DFT results

ordered ZnGa₀.₅Al₁.₅O₄ [Cm], +2.4% biaxial strain in the (100) plane by DFT-PBEsol -> maximum first-shell Ga–neighbour separation r_max 1.998 Å, lattice strain perpendicular to the (100) planes -1.642 %
Ta2CN [P-6m2] by DFT-PBEsol -> volume per atom 10.9 Å³ per atom